Computed values

Compound & Space group & Theory & Computed band gap [eV] \\
\hline
Mo3N4Nb3 & P4mm & HSE06 & 0.0 \\